Simulation summary

Q: What does MACE-MPA-0 (machine-learned potential) give for the Zr_Ta defect in Nb1 P2 Ta1 in Imm2 (on 1 of 9 sublattice sites)?
A: The energy of substitution is -0.66 eV.

Q: What does PET-OMat-S (machine-learned potential) give for the Mo_V defect in B6 Ta2 V1 in R3̄m (on 1 of 4 sublattice sites)?
A: The energy of substitution is 1.29 eV.